Calculated properties

Crystal; Case; Theory; Remark; Fracture-surface segregation energy of an interstitial solute relative to bulk CoSi, solute on the CoSi side (negative if bound) [eV]
F interstitial at the coincidence-lattice interface between B20-type CoSi(001) and Ru(0001); areal solute density 1/0.96 nm⁻², commensurate 5:15 surface cells, θ = 11.6°, ε(Ru) = 2.5%, -1.4%; DFT-r2SCAN; "not checked against measurements; an idealized interface, with no sites tried inside the Ru; r2SCAN probably overstates its magnetism; may not be fully relaxed; the host has moments that may be an artifact; the interface was relaxed in a higher electronic state; the conductor would break within itself first"; -6.50